| crystal | space group | case | method | density of states within about 0.4 eV of the Fermi energy [states/eV per atom] |
|---|---|---|---|---|
| 1T-titanium(IV) selenide | - | arsenic dopant on a selenium site, As doping level: 25% | DFT-LDA | 0.409 |
| TiRhCu2Al8 | P422 | neutral Al vacancy, 24-atom cell | GGA-PBEsol | 0.467 |